{"compound": "K0.5Na0.5TaO3/KTaO3 on K0.5Na0.5TaO3(001)", "method": "a dielectric-dependent hybrid with spin–orbit coupling", "ΔEv (K0.5Na0.5TaO3 relative to KTaO3) [eV]": 0.005, "calculated energy gap of K0.5Na0.5TaO3 [eV]": 3.946, "calculated energy gap of KTaO3 [eV]": 3.824}
{"compound": "KNbO3/AgTaO3 on AgTaO3(001)", "method": "a dielectric-dependent hybrid with spin–orbit coupling", "ΔEv (KNbO3 relative to AgTaO3) [eV]": -0.496, "calculated energy gap of KNbO3 [eV]": 2.962, "calculated energy gap of AgTaO3 [eV]": 3.324}
{"compound": "Ge/Cd0.375Mg0.625S0.875Se0.125 (substrate: Ge(110))", "method": "HSE06 with spin–orbit coupling", "ΔEv (Ge relative to Cd0.375Mg0.625S0.875Se0.125) [eV]": 2.359, "calculated energy gap of Ge [eV]": 0.716, "calculated energy gap of Cd0.375Mg0.625S0.875Se0.125 [eV]": 3.139}
{"compound": "SrZrO3/YInO3 on SrZrO3(001)", "method": "a dielectric-dependent hybrid with spin–orbit coupling", "ΔEv (SrZrO3 relative to YInO3) [eV]": -0.704, "calculated energy gap of SrZrO3 [eV]": 5.925, "calculated energy gap of YInO3 [eV]": 4.627}
{"compound": "BaZr0.75Ti0.25O3/LaScO3 (substrate: BaZr0.75Ti0.25O3(001))", "method": "a dielectric-dependent hybrid with spin–orbit coupling", "ΔEv (BaZr0.75Ti0.25O3 relative to LaScO3) [eV]": -0.091, "calculated energy gap of BaZr0.75Ti0.25O3 [eV]": 4.255, "calculated energy gap of LaScO3 [eV]": 5.994}
{"compound": "AlGaN (Al content 18.75%)/In0.1875Al0.6875Ga0.125N (substrate: GaN(0001))", "method": "HSE06 with spin–orbit coupling", "remark": "this method failed a lab check: barrier for holes", "ΔEv (Al0.1875Ga0.8125N relative to In0.1875Al0.6875Ga0.125N) [eV]": 0.187}
{"compound": "Hg0.25Mg0.75S0.75Se0.25/GaAs (substrate: GaAs(110))", "method": "HSE06 with spin–orbit coupling", "ΔEv (Hg0.25Mg0.75S0.75Se0.25 relative to GaAs) [eV]": -1.534, "calculated energy gap of Hg0.25Mg0.75S0.75Se0.25 [eV]": 2.541, "calculated energy gap of GaAs [eV]": 1.304}
{"compound": "AlGaN (Al content 87.5%)/AlN (substrate: Al0.8125Ga0.1875N(10−10))", "method": "HSE06 with spin–orbit coupling", "remark": "this method failed a lab check: barrier for holes", "ΔEv (Al0.875Ga0.125N relative to AlN) [eV]": 0.110}